{"compound": "GePoTe", "space_group": "P2₁/m, no. 11", "method": "rev-vdW-DF2", "mean bond length at the Te site for 2-fold coordination [angstrom]": 2.763}